filled skutterudite CeFe4P12 (space group Im-3)
functional: r²SCAN
incompressibility: 169 GPa
expt.: bulk modulus = 162 GPa (filled skutterudite, high-pressure X-ray diffraction)